Computed values

* Na2SrMg(PO4)2 [P21/c]: r2SCAN shifted to the HSE06 gap photon energy at which the direct absorption coefficient reaches 1 μm⁻¹ 7.79 eV, calculated optical absorption onset relative to E_g 0.68 eV, photon energy at which the direct absorption coefficient reaches 10 μm⁻¹ 8.85 eV, direct absorption coefficient at 589 nm 0.00 per μm, ideal solar cell efficiency η (thickness L = 0.5 μm, direct absorption) 0.0 %
* NaTiSbO5 [C2/c]: r2SCAN shifted to the HSE06 gap photon energy at which the direct absorption coefficient reaches 1 μm⁻¹ 5.16 eV, calculated optical absorption onset relative to E_g 0.64 eV, photon energy at which the direct absorption coefficient reaches 10 μm⁻¹ 5.70 eV, direct absorption coefficient at 589 nm 0.00 per μm, ideal solar cell efficiency η (thickness L = 0.5 μm, direct absorption) 0.0 %
* C3H3N7O3 [P-1, no. 2]: r2SCAN+rVV10 shifted to the HSE06 gap photon energy at which the direct absorption coefficient reaches 1 μm⁻¹ 4.30 eV, calculated optical absorption onset relative to E_g 0.05 eV, photon energy at which the direct absorption coefficient reaches 10 μm⁻¹ 5.23 eV, direct absorption coefficient at 589 nm 0.00 per μm, ideal solar cell efficiency η (thickness L = 0.5 μm, direct absorption) 0.0 %
* LaSbO4 [P21/c]: r2SCAN shifted to the HSE06 gap photon energy at which the direct absorption coefficient reaches 1 μm⁻¹ 4.39 eV, calculated optical absorption onset relative to E_g 0.34 eV, photon energy at which the direct absorption coefficient reaches 10 μm⁻¹ 4.93 eV, direct absorption coefficient at 589 nm 0.00 per μm, ideal solar cell efficiency η (thickness L = 0.5 μm, direct absorption) 0.0 %
* TaAsO4 [Pnna, no. 52]: r2SCAN shifted to the HSE06 gap photon energy at which the direct absorption coefficient reaches 1 μm⁻¹ 4.63 eV, calculated optical absorption onset relative to E_g 0.35 eV, photon energy at which the direct absorption coefficient reaches 10 μm⁻¹ 5.04 eV, direct absorption coefficient at 589 nm 0.00 per μm, ideal solar cell efficiency η (thickness L = 0.5 μm, direct absorption) 0.0 %
* CsTlUCl6 [P-31c, no. 163]: r2SCAN+U shifted to the HSE06 gap photon energy at which the direct absorption coefficient reaches 1 μm⁻¹ 3.25 eV, calculated optical absorption onset relative to E_g 0.07 eV, photon energy at which the direct absorption coefficient reaches 10 μm⁻¹ 5.43 eV, direct absorption coefficient at 589 nm 0.00 per μm, ideal solar cell efficiency η (thickness L = 0.5 μm, direct absorption) 0.7 %
* MgInNpCl6 [P-31c, no. 163]: r2SCAN+rVV10 shifted to the HSE06 gap photon energy at which the direct absorption coefficient reaches 1 μm⁻¹ 4.86 eV, calculated optical absorption onset relative to E_g 1.03 eV, photon energy at which the direct absorption coefficient reaches 10 μm⁻¹ 4.99 eV, direct absorption coefficient at 589 nm 0.00 per μm, ideal solar cell efficiency η (thickness L = 0.5 μm, direct absorption) 0.0 %
* Na4PmTb3S8 [R-3m, no. 166]: r2SCAN shifted to the HSE06 gap (remark: 4f levels left out) photon energy at which the direct absorption coefficient reaches 1 μm⁻¹ 3.84 eV, calculated optical absorption onset relative to E_g 0.70 eV, photon energy at which the direct absorption coefficient reaches 10 μm⁻¹ 3.92 eV, direct absorption coefficient at 589 nm 0.00 per μm, ideal solar cell efficiency η (thickness L = 0.5 μm, direct absorption) 0.3 %
* Bi3TeBr7 [P3m1]: r2SCAN+rVV10 shifted to the HSE06 gap photon energy at which the direct absorption coefficient reaches 1 μm⁻¹ 3.09 eV, calculated optical absorption onset relative to E_g 0.36 eV, photon energy at which the direct absorption coefficient reaches 10 μm⁻¹ 3.30 eV, direct absorption coefficient at 589 nm 0.00 per μm, ideal solar cell efficiency η (thickness L = 0.5 μm, direct absorption) 3.2 %
* NaPbVO5 [C2/c, no. 15]: r2SCAN shifted to the HSE06 gap photon energy at which the direct absorption coefficient reaches 1 μm⁻¹ 3.21 eV, calculated optical absorption onset relative to E_g 0.36 eV, photon energy at which the direct absorption coefficient reaches 10 μm⁻¹ 3.89 eV, direct absorption coefficient at 589 nm 0.00 per μm, ideal solar cell efficiency η (thickness L = 0.5 μm, direct absorption) 2.6 %
* Mn2(TeO3)Br2 [P21/m]: r2SCAN+U+rVV10 shifted to the HSE06 gap photon energy at which the direct absorption coefficient reaches 1 μm⁻¹ 3.99 eV, calculated optical absorption onset relative to E_g 0.16 eV, photon energy at which the direct absorption coefficient reaches 10 μm⁻¹ 4.45 eV, direct absorption coefficient at 589 nm 0.00 per μm, ideal solar cell efficiency η (thickness L = 0.5 μm, direct absorption) 0.0 %
* EuPS3 [P2_1/c, no. 14]: r2SCAN shifted to the HSE06 gap photon energy at which the direct absorption coefficient reaches 1 μm⁻¹ 2.82 eV, calculated optical absorption onset relative to E_g 0.07 eV, photon energy at which the direct absorption coefficient reaches 10 μm⁻¹ 3.00 eV, direct absorption coefficient at 589 nm 0.00 per μm, ideal solar cell efficiency η (thickness L = 0.5 μm, direct absorption) 6.8 %
* Mn2(PO4)F [C2/c]: r2SCAN+U shifted to the HSE06 gap photon energy at which the direct absorption coefficient reaches 1 μm⁻¹ 5.83 eV, calculated optical absorption onset relative to E_g 1.19 eV, photon energy at which the direct absorption coefficient reaches 10 μm⁻¹ 7.01 eV, direct absorption coefficient at 589 nm 0.00 per μm, ideal solar cell efficiency η (thickness L = 0.5 μm, direct absorption) 0.0 %
* EuCl2·2H2O [C2/c, no. 15]: r2SCAN+rVV10 shifted to the HSE06 gap photon energy at which the direct absorption coefficient reaches 1 μm⁻¹ 4.20 eV, calculated optical absorption onset relative to E_g 0.71 eV, photon energy at which the direct absorption coefficient reaches 10 μm⁻¹ 4.42 eV, direct absorption coefficient at 589 nm 0.00 per μm, ideal solar cell efficiency η (thickness L = 0.5 μm, direct absorption) 0.1 %
* C9H18ClN [P2_1, no. 4]: r2SCAN+rVV10 shifted to the HSE06 gap photon energy at which the direct absorption coefficient reaches 1 μm⁻¹ 6.75 eV, calculated optical absorption onset relative to E_g 0.04 eV, photon energy at which the direct absorption coefficient reaches 10 μm⁻¹ 7.04 eV, direct absorption coefficient at 589 nm 0.00 per μm, ideal solar cell efficiency η (thickness L = 0.5 μm, direct absorption) 0.0 %
* Cs2LaPrS4 [P2/m]: r2SCAN+rVV10 shifted to the HSE06 gap (remark: 4f levels left out) photon energy at which the direct absorption coefficient reaches 1 μm⁻¹ 3.39 eV, calculated optical absorption onset relative to E_g 0.23 eV, photon energy at which the direct absorption coefficient reaches 10 μm⁻¹ 3.59 eV, direct absorption coefficient at 589 nm 0.00 per μm, ideal solar cell efficiency η (thickness L = 0.5 μm, direct absorption) 1.8 %
* Ba2YTaO6 [I4/m]: r2SCAN shifted to the HSE06 gap photon energy at which the direct absorption coefficient reaches 1 μm⁻¹ 5.29 eV, calculated optical absorption onset relative to E_g 0.21 eV, photon energy at which the direct absorption coefficient reaches 10 μm⁻¹ 5.57 eV, direct absorption coefficient at 589 nm 0.00 per μm, ideal solar cell efficiency η (thickness L = 0.5 μm, direct absorption) 0.0 %
* LiInW2O8 [C2/c, no. 15]: r2SCAN shifted to the HSE06 gap photon energy at which the direct absorption coefficient reaches 1 μm⁻¹ 4.77 eV, calculated optical absorption onset relative to E_g 0.15 eV, photon energy at which the direct absorption coefficient reaches 10 μm⁻¹ 5.12 eV, direct absorption coefficient at 589 nm 0.00 per μm, ideal solar cell efficiency η (thickness L = 0.5 μm, direct absorption) 0.0 %
* BaGe2O2N2 [Pbcn]: r2SCAN shifted to the HSE06 gap photon energy at which the direct absorption coefficient reaches 1 μm⁻¹ 5.12 eV, calculated optical absorption onset relative to E_g 0.30 eV, photon energy at which the direct absorption coefficient reaches 10 μm⁻¹ 5.72 eV, direct absorption coefficient at 589 nm 0.00 per μm, ideal solar cell efficiency η (thickness L = 0.5 μm, direct absorption) 0.0 %
* NaGa(SO4)2 [C2/m, no. 12]: r2SCAN shifted to the HSE06 gap photon energy at which the direct absorption coefficient reaches 1 μm⁻¹ 7.51 eV, calculated optical absorption onset relative to E_g 0.94 eV, photon energy at which the direct absorption coefficient reaches 10 μm⁻¹ 7.83 eV, direct absorption coefficient at 589 nm 0.00 per μm, ideal solar cell efficiency η (thickness L = 0.5 μm, direct absorption) 0.0 %
* Ac2ScVO6 [P2_1/c, no. 14]: r2SCAN+U shifted to the HSE06 gap photon energy at which the direct absorption coefficient reaches 1 μm⁻¹ 3.10 eV, calculated optical absorption onset relative to E_g 0.33 eV, photon energy at which the direct absorption coefficient reaches 10 μm⁻¹ 4.87 eV, direct absorption coefficient at 589 nm 0.00 per μm, ideal solar cell efficiency η (thickness L = 0.5 μm, direct absorption) 2.5 %
* KCuMgS2 [P2/c]: r2SCAN shifted to the HSE06 gap photon energy at which the direct absorption coefficient reaches 1 μm⁻¹ 3.87 eV, calculated optical absorption onset relative to E_g 0.22 eV, photon energy at which the direct absorption coefficient reaches 10 μm⁻¹ 4.47 eV, direct absorption coefficient at 589 nm 0.00 per μm, ideal solar cell efficiency η (thickness L = 0.5 μm, direct absorption) 0.2 %
* Sr(ClO3)2 [Fdd2, no. 43]: r2SCAN shifted to the HSE06 gap photon energy at which the direct absorption coefficient reaches 1 μm⁻¹ 7.25 eV, calculated optical absorption onset relative to E_g 0.15 eV, photon energy at which the direct absorption coefficient reaches 10 μm⁻¹ 7.28 eV, direct absorption coefficient at 589 nm 0.00 per μm, ideal solar cell efficiency η (thickness L = 0.5 μm, direct absorption) 0.0 %
* C14H18O10S2 [P-1, no. 2]: r2SCAN+rVV10 shifted to the HSE06 gap photon energy at which the direct absorption coefficient reaches 1 μm⁻¹ 4.35 eV, calculated optical absorption onset relative to E_g 0.07 eV, photon energy at which the direct absorption coefficient reaches 10 μm⁻¹ 4.63 eV, direct absorption coefficient at 589 nm 0.00 per μm, ideal solar cell efficiency η (thickness L = 0.5 μm, direct absorption) 0.0 %